1. TaMnFe2Co4As4 (Pm): r²SCAN mean distance from Mn to its 15 nearest neighbours 2.844 Å, mean distance from Ta to its 15 nearest neighbours 2.853 Å